Computed values

crystal, space group, system, functional, theoretical band gap [eV]
ordered In₁.₅Ga₀.₅O₃, R3, +3% biaxial strain in the (0001) plane, PBE0@PBE, 2.90